Calculated properties

r²SCAN run on Bi2 La6 Zn1(101̄0) slab [P6̄2m], 15.0-Å-thick slab finished: mean distance to the nearest neighbour = 3.209 Å, distance between the film's outermost nuclei = 13.32 Å, shortest distance between two atoms = 3.035 Å
r²SCAN run on In1 Ni2 Y1(101̄0) slab [P6₃/mmc], 3.8-Å-thick slab finished: mean distance to the nearest neighbour = 2.442 Å, distance between the film's outermost nuclei = 2.675 Å, shortest distance between two atoms = 2.374 Å
GGA-PBEsol run on Si4 Ti1 V1(110) slab [F222], 6.0-Å-thick slab finished: mean distance to the nearest neighbour = 2.443 Å, distance between the film's outermost nuclei = 5.182 Å, shortest distance between two atoms = 2.418 Å
r²SCAN run on N3 Y4(112̄0) slab [R3̄m], 5.2-Å-thick slab finished: mean distance to the nearest neighbour = 2.219 Å, distance between the film's outermost nuclei = 3.730 Å, shortest distance between two atoms = 2.099 Å
r²SCAN run on Ir1 Pt1 Rh2(110) slab [P4/mmm], 9.6-Å-thick slab finished: mean distance to the nearest neighbour = 2.633 Å, distance between the film's outermost nuclei = 7.604 Å, shortest distance between two atoms = 2.586 Å
GGA-PBEsol run on AuCuSn3 [P-1], (110) surface, 7.6 Å film finished: mean distance to the nearest neighbour = 2.629 Å, distance between the film's outermost nuclei = 6.785 Å, shortest distance between two atoms = 2.505 Å
r²SCAN run on Ba6NiCu [P-31c], (10-10) surface, 13.2 Å film finished: mean distance to the nearest neighbour = 3.101 Å, distance between the film's outermost nuclei = 11.23 Å, shortest distance between two atoms = 2.978 Å
r²SCAN run on Ag1 Sr2 Zn1(010) slab [Amm2], 4.5-Å-thick slab finished: mean distance to the nearest neighbour = 2.936 Å, distance between the film's outermost nuclei = 2.944 Å, shortest distance between two atoms = 2.636 Å